dissociation of an isolated SiOBr molecule into SiBr and O⁻ upon capture of a free electron by B2GP-PLYP-D3(BJ)//ωB97X-D3(BJ) (remark: not checked against measurements) → thermochemical threshold energy at 0 K 4.23 eV
gas-phase dissociative ionization e⁻ + SiMe2(OSiH3) → SiMe(OSiH3) + CH3⁺ + 2 e⁻ by B2GP-PLYP-D3(BJ)//ωB97X-D3(BJ) (remark: not checked against measurements) → thermochemical threshold energy at 0 K 12.08 eV
gas-phase dissociative ionization e⁻ + BMe2(iPr) → BMe2 + iPr⁺ + 2 e⁻ by r²SCAN-D4//ωB97X-D3(BJ) (remark: not checked against measurements) → thermochemical threshold energy at 0 K 11.10 eV
gas-phase ion-pair formation e⁻ + CH2C≡CH → CHCCH⁺ + H⁻ + e⁻, parent molecule: propargyl radical by CCSD(T)//ωB97X-D3(BJ) (remark: not checked against measurements) → thermochemical threshold energy at 0 K 12.37 eV
gas-phase electron-impact dissociative ionization La(OH)₂ + e⁻ → OH⁺ + La(OH) + 2e⁻ by B2GP-PLYP-D3(BJ)//ωB97X-D3(BJ) (remark: not checked against measurements) → thermochemical threshold energy at 0 K 18.10 eV
gas-phase dissociative electron attachment e⁻ + SiF3(OtBu) → SiF2(OtBu)⁻ + F by ωB97M-V//ωB97X-D3(BJ) (remark: not checked against measurements) → thermochemical threshold energy at 0 K 4.97 eV
the gas-phase dissociative electron attachment e⁻ + MoF2Cl2 → MoFCl2 + F⁻ by PBE0-D3(BJ)//ωB97X-D3(BJ) (remark: not checked against measurements) → thermochemical threshold energy at 0 K 1.31 eV
gas-phase dissociative electron attachment e⁻ + InMeF2 → InMeF + F⁻ by PBE0-D3(BJ)//ωB97X-D3(BJ) (remark: not checked against measurements) → thermochemical threshold energy at 0 K 1.39 eV
gas-phase ion-pair formation e⁻ + RhCp(CO)(NCMe) → RhCp(CO)⁻ + MeCN⁺ + e⁻, NCMe: acetonitrile by B2GP-PLYP-D3(BJ)//ωB97X-D3(BJ) (remark: not checked against measurements) → thermochemical threshold energy at 0 K 11.91 eV
gas-phase EI fragmentation CH₂ClI + e⁻ → [CH₂Cl]⁺ + I + 2e⁻ by r²SCAN-D4//ωB97X-D3(BJ) → thermochemical threshold energy at 0 K 10.87 eV
gas-phase dissociative ionization e⁻ + LaCp → La + Cp⁺ + 2 e⁻ by B2GP-PLYP-D3(BJ)//ωB97X-D3(BJ) (remark: not checked against measurements; a ground state's spin is unsure; spin-contaminated; an atom's spin-orbit lowering may be too small) → thermochemical threshold energy at 0 K 12.47 eV
gas-phase dissociative electron attachment e⁻ + Si(tBu)F2 → SiF2 + tBu⁻ by ωB97M-V//ωB97X-D3(BJ) (remark: not checked against measurements) → thermochemical threshold energy at 0 K 1.37 eV
gas-phase electron-impact dissociative ionization PtF₂ + e⁻ → F⁺ + PtF + 2e⁻ by ωB97M-V//ωB97X-D3(BJ) (remark: not checked against measurements) → thermochemical threshold energy at 0 K 21.80 eV
gas-phase dissociative electron attachment e⁻ + Si(tBu)Cl3 → SiCl3 + tBu⁻ by PBE0-D3(BJ)//ωB97X-D3(BJ) (remark: not checked against measurements) → thermochemical threshold energy at 0 K 3.68 eV
gas-phase dissociative ionization e⁻ + HNMe2 → CH2NHMe⁺ + H + 2 e⁻, parent molecule: dimethylamine by ωB97M-V//ωB97X-D3(BJ) → thermochemical threshold energy at 0 K 9.68 eV
the gas-phase ion-pair formation e⁻ + MgI2 → MgI⁺ + I⁻ + e⁻ by CCSD(T)//ωB97X-D3(BJ) (remark: not checked against measurements) → thermochemical threshold energy at 0 K 7.83 eV
gas-phase dissociative ionization e⁻ + Si(NH2)(NMe2) → Si(NMe2) + NH2⁺ + 2 e⁻ by CCSD(T)//ωB97X-D3(BJ) (remark: not checked against measurements) → thermochemical threshold energy at 0 K 15.31 eV
the gas-phase dissociative electron attachment e⁻ + PCl2(OEt) → PCl2⁻ + OEt by ωB97M-V//ωB97X-D3(BJ) (remark: not checked against measurements; a structure keeps a stray imaginary mode) → thermochemical threshold energy at 0 K 2.12 eV
gas-phase dissociative electron attachment e⁻ + TiCpH3 → TiH3⁻ + Cp by CCSD(T)//ωB97X-D3(BJ) (remark: not checked against measurements; some of this molecule's thresholds have a large triples correction) → thermochemical threshold energy at 0 K 3.16 eV
gas-phase dissociative electron attachment e⁻ + Ir(thd)(CO) → Ir(CO)⁻ + thd, thd: 2,2,6,6-tetramethyl-3,5-heptanedionato by r²SCAN-D4//ωB97X-D3(BJ) (remark: not checked against measurements) → thermochemical threshold energy at 0 K 2.56 eV
I⁻ formation from gaseous CI₄ by electron-induced ion-pair dissociation, leaving CI₃⁺ by B2GP-PLYP-D3(BJ)//ωB97X-D3(BJ) (remark: not checked against measurements) → thermochemical threshold energy at 0 K 6.10 eV
gas-phase ion-pair formation e⁻ + SiCl2(OMe) → SiCl2⁻ + OCH3⁺ (rearranged) + e⁻ by ωB97M-V//ωB97X-D3(BJ) (remark: not checked against measurements) → thermochemical threshold energy at 0 K 8.94 eV
gas-phase EI fragmentation LaCl₂ + e⁻ → [LaCl]⁺ + Cl + 2e⁻ by PBE0-D3(BJ)//ωB97X-D3(BJ) (remark: not checked against measurements) → thermochemical threshold energy at 0 K 10.86 eV
gas-phase electron-impact dissociative ionization ReO₂(NH₂) + e⁻ → O⁺ + ReO(NH₂) + 2e⁻ by B2GP-PLYP-D3(BJ)//ωB97X-D3(BJ) (remark: not checked against measurements) → thermochemical threshold energy at 0 K 21.10 eV